DFT results

* filled skutterudite CeOs4P12: AM05 bulk modulus 195 GPa [observed: bulk modulus = 150 GPa (filled skutterudite, LaFe4P12 type, x-ray diffraction)]